Q: What does transition-state theory on optB88-vdW//r2SCAN+rVV10 give for tetrakis(dimethylamido)molybdenum adsorbed on a full inhibitor layer of butanethiol (bound by BuSH → C4H9S* + ½ H2; 6.1 per nm²), less one molecule per cell, on clean W(110) surface (1.48 nm² cell) (remark: not checked against measurements; the reference layer relaxed to a lower form; with estimated vibrations)?
A: The log10 of the rate constant of molecular desorption in s⁻¹ (150 °C) is 10.5 and the log10 of the rate constant of molecular desorption in s⁻¹ (250 °C) is 12.1.

Task: estimate the transition-state theory on HSE06-D3(BJ)//r2SCAN+rVV10 result for (cyclopentadienyl)tris(dimethylamido)hafnium adsorbed on (101) face of α-cristobalite (SiO2) bearing 4.9 silicon–hydrogen bonds per square nanometer (1.63 nm² cell) (remark: not checked against measurements).
Answer: log10 of the rate constant of molecular desorption in s⁻¹ (150 °C) 11.1 and log10 of the rate constant of molecular desorption in s⁻¹ (250 °C) 12.6

Task: estimate the transition-state theory on r2SCAN+rVV10 result for bis(ethylcyclopentadienyl)ruthenium adsorbed on a full inhibitor layer of butyltrihydroxysilane (bound by Si(nBu)(OH)3 → SiC4H11O3* + ½ H2; 5.4 per nm²), less one molecule per cell, on clean Cu(111) surface (1.48 nm² cell) (remark: not checked against measurements; the reference layer relaxed to a lower form; with estimated vibrations).
Answer: log10 of the rate constant of molecular desorption in s⁻¹ (150 °C) 12.9

Task: estimate the transition-state theory on rev-vdW-DF2//r2SCAN+rVV10 result for tetrakis(ethylmethylamido)hafnium adsorbed on chlorinated monoclinic HfO2(-111) surface with 2.3 terminal and 6.9 bridging Cl atoms per nm² (1.31 nm² cell) (remark: not checked against measurements; includes the strain of a crowded layer).
Answer: log10 of the rate constant of molecular desorption in s⁻¹ (150 °C) 11.8

Q: What does transition-state theory on optB88-vdW//r2SCAN+rVV10 give for H2 adsorbed on a full inhibitor layer of butanoic acid (bound by nPrCOOH → C4H7O2* + ½ H2; 5.6 per nm²) on clean TiN (100) facet (1.78 nm² cell) (remark: r2SCAN+rVV10 missed its lab check on layers' densities and losses)?
A: The log10 of the rate constant of molecular desorption in s⁻¹ (150 °C) is 12.1, the log10 of the rate constant of molecular desorption in s⁻¹ (250 °C) is 12.0, the log10 of the rate constant of molecular desorption in s⁻¹ (350 °C) is 12.0 and the log10 of the rate constant of molecular desorption in s⁻¹ (450 °C) is 11.9.